A (010)-oriented film of Al2Ti (about 12 Å thick, with Si for the outermost Al) was studied in GGA-PBE, where its DOS within ~0.2 eV of E_F equals 0.530 states/eV per atom.
a (100)-oriented CoRh surface (space group Pmmn) (6.5 Å film) was studied in optB88-vdW, where its DOS within ~0.2 eV of E_F equals 1.635 states/eV per atom, its spin polarisation near the Fermi level equals -18.52 % and its largest single-site spin moment (m_max) equals 1.815 Bohr magnetons.
Within GGA-PBE, a (11-20)-oriented CoNiSi4 surface (space group R-3m) (7.6 Å film) (remark: doubtful) is found to have a DOS within ~0.2 eV of E_F of 0.403 states/eV per atom.
Within GGA-PBE, a (010) film of Fe3Co (about 8 Å thick ({110} on the underlying cubic axes), with Pd for the outermost Co) is found to have a DOS within ~0.2 eV of E_F of 0.934 states/eV per atom, a spin polarisation near the Fermi level of -44.91 % and a largest single-site spin moment (m_max) of 2.763 Bohr magnetons.
Within GGA-PBE, a (11-20)-oriented NiRuGe4 surface (space group R-3m) (6.1 Å film) is found to have a DOS within ~0.2 eV of E_F of 0.510 states/eV per atom.
fluorite-type cobalt disilicide was studied in RPBE, where its DOS within ~0.2 eV of E_F equals 0.342 states/eV per atom and its avg. Fermi velocity v_F equals 7.450 10⁵ m/s.
Al4C2Si (space group R-3m) was studied in GGA-PBE, where its DOS within ~0.2 eV of E_F equals 0.234 states/eV per atom.
Within rev-vdW-DF2, a (110)-oriented film of CdAg2Li (about 9 Å thick, with Pb for the outermost Cd) (remark: doubtful) is found to have a DOS within ~0.2 eV of E_F of 0.384 states/eV per atom.